Simulation summary

r²SCAN+rVV10 predicts that a surface Ge atom (bonded to H and 3 Si; 1.6 Å below the surface's top heavy atom) of Si0.5Ge0.5(100), with OH on each dimer's Si and H on its Ge, on alternate sides of the row (remark: one random arrangement of the alloy) has an internuclear distance of the germanium-hydrogen bond of 1.54 Å, a Ge-Si bond length (min) of 2.40 Å and a longest Ge-Si bond distance of 2.46 Å.